At the DFT (PBEsol) level, MnFeAuAl in F4̄3m, no. 216 shows a volume of 13.5 Å³/atom.